DFT results

SevenNet-0+D3(BJ) (machine-learned potential) predicts that Sn3ZnO4 [Fmm2] (remark: doubtful: it relaxed to a cell whose proportions differ from the given one's by over 8%) has a formation energy of -1.31 eV atom⁻¹.
HSE06@PBE gives SnO$_2$ [P6$_2$22] a calculated band gap E$_g$ of 3.83 eV. When SnO2 (rutile, P42/mnm) is measured, the band gap is 3.5 eV.
DFT (LDA) predicts that Hg$_{11}$Ga$_4$P$_4$Cl$_{16}$ [C2/m] (+2% uniaxial strain along [001], other dimensions held) (remark: doubtful) has an orientationally averaged effective hole mass (harmonic average) of 2.224 m₀ and an E(ε) − E(0) of 2.029 meV/atom.
DFT-PBE predicts that ordered InP$_{0.6}$As$_{0.4}$ [Imm2] (remark: doubtful: it includes the strain energy of another functional's geometry) has a formation energy of -0.24 eV atom⁻¹.
rev-vdW-DF2 predicts that GeBi$_3$SbTe$_7$ [P3m1] has a formation energy of -0.19 eV atom⁻¹.
DFT-PBE gives ordered Hf$_{0.5}$Ti$_{0.5}$O$_2$ [C2/m] a m$_e$* of 0.86 m₀.
SevenNet-0+D3(BJ) (machine-learned potential) predicts that CdSnO$_2$ [P4mm] has a formation energy of -1.13 eV atom⁻¹.
DFT-PBE predicts that AgCu$_2$Sb [P3m1] (+1.5% uniaxial strain along [11-20], other dimensions held) has a DOS near E$_F$ (about ±0.4 eV) of 0.373 states/eV per atom, an E(ε) − E(0) of 1.171 meV/atom and an axial stress under uniaxial loading (tensile positive) of 1.552 GPa.
DFT-PBEsol gives NbTi$_3$Si$_8$ [Pmm2] a formation energy of -0.63 eV atom⁻¹.
DFT-PBE gives PbZn3Te4 [P3m1] a calculated direct band gap of 1.128 eV.
WC gives NaBiHf2O6 [P4/mmm] a formation energy of -2.73 eV atom⁻¹.
AM05 gives Sn$_4$CuAu$_3$ [P$\bar{3}$m1] (+2% biaxial strain in the (0001) plane, other dimensions held) a calculated band gap E$_g$ of 0.00 eV.